Computed values

the aqueous cleavage of the Ge-Si bond of Ge(SiH3)2F-SiH3 (a cluster model of SiGe) by F⁻, 3 further explicit waters, etchant at 1 mol/L, direct path with no adduct
functional: ωB97M-V/C-PCM//B3LYP-D4
remark: this method missed its lab check; the change with temperature is unreliable; ωB97M-V's barriers for Ge and SiGe are far above those from measured etch rates
base-10 logarithm of the per-bond Eyring rate in s⁻¹ at 80 °C and an etchant concentration of 1 mol L⁻¹: -9.2

aqueous H<sub>2</sub>O<sub>2</sub> oxidation of the Ge–H bond in the SiGe model cluster Ge(SiH<sub>3</sub>)<sub>2</sub>(OH)–H, microsolvated by 3 additional waters, 1 mol/L etchant, concerted oxidation
functional: r2SCAN-D4/SMD//B3LYP-D4
remark: this method missed its lab check; the change with temperature is unreliable; B3LYP-D4 and ωB97M-V disagree, so the saddle may be misplaced; ωB97M-V's barriers for Ge and SiGe are far above those from measured etch rates
base-10 logarithm of the per-bond Eyring rate in s⁻¹ at 80 °C and an etchant concentration of 1 mol L⁻¹: 0.0

Si-Si oxidation in the Si(SiH<sub>3</sub>)<sub>2</sub>(OH)-SiH<sub>3</sub> silicon cluster model by H<sub>2</sub>O<sub>2</sub>(aq), stepwise oxidation mechanism, 3 additional explicit waters, etchant concentration 1 mol/L
functional: ωB97M-V/C-PCM//B3LYP-D4
remark: this method missed its lab check; the change with temperature is unreliable
base-10 logarithm of the per-bond Eyring rate in s⁻¹ at 80 °C and an etchant concentration of 1 mol L⁻¹: -5.2

cleavage of the Si–N bond of the silicon nitride cluster model SiF<sub>3</sub>-NH<sub>2</sub> by H<sub>3</sub>PO<sub>4</sub> in aqueous solution, 3 additional explicit H₂O, etchant at 1 mol L⁻¹, associative reaction path
functional: r2SCAN-D4/SMD//B3LYP-D4
remark: this method missed its lab check; the change with temperature is unreliable; another path, with a much lower barrier, may be taken instead; ωB97M-V's Si-N barriers are far below those from measured etch rates
base-10 logarithm of the per-bond Eyring rate in s⁻¹ at 80 °C and an etchant concentration of 1 mol L⁻¹: 3.2
base-10 logarithm of the per-bond Eyring rate in s⁻¹ at 160 °C and an etchant concentration of 1 mol L⁻¹: 5.0

the aqueous cleavage of the Si-O bond of Si(OSiH3)2F-OSiH3 (a cluster model of SiO2) by H2SO4, 3 further explicit waters, etchant at 1 mol/L, its parts already together, associative path
functional: LC-ωPBE-D3(BJ)/SMD//B3LYP-D4
remark: this method missed its lab check; the change with temperature is unreliable
log10 of the Eyring rate constant per bond (s⁻¹) at 80 °C and 1 M preassociated etchant: 0.1
log10 of the Eyring rate constant per bond (s⁻¹) at 160 °C and 1 M preassociated etchant: 0.5

aqueous reaction Si(NHSiH<sub>3</sub>)<sub>3</sub>-NH<sub>2</sub> + OH⁻ (Si–N scission, SiN_x cluster model), 3 additional explicit H₂O, etchant at 1 mol L⁻¹, associative reaction path
functional: PBE0-D3(BJ)/SMD//B3LYP-D4
remark: this method missed its lab check; the change with temperature is unreliable; ωB97M-V's Si-N barriers are far below those from measured etch rates
base-10 logarithm of the per-bond Eyring rate in s⁻¹ at 80 °C and an etchant concentration of 1 mol L⁻¹: 2.7

H<sub>3</sub>O⁺-promoted hydrolysis of the Si–F bond of Si(OH)F<sub>2</sub>-F in aqueous acid, 3 additional explicit H₂O, etchant at 1 mol L⁻¹, associative reaction path
functional: LC-ωPBE-D3(BJ)/SMD//B3LYP-D4
remark: this method missed its lab check; the change with temperature is unreliable; probably too high, as the hydronium must stay beside the bond
base-10 logarithm of the per-bond Eyring rate in s⁻¹ at 80 °C and an etchant concentration of 1 mol L⁻¹: -0.3
base-10 logarithm of the per-bond Eyring rate in s⁻¹ at 160 °C and an etchant concentration of 1 mol L⁻¹: 0.2

the aqueous cleavage of the Si-F bond of SiH(SiH3)2-F (a cluster model of silicon after a halogen's etch) by OH⁻, 3 further explicit waters, etchant at 1 mol/L, associative path
functional: LC-ωPBE-D3(BJ)/SMD//B3LYP-D4
remark: this method missed its lab check; the change with temperature is unreliable; rough, as its top isn't a saddle
base-10 logarithm of the per-bond Eyring rate in s⁻¹ at 80 °C and an etchant concentration of 1 mol L⁻¹: 5.8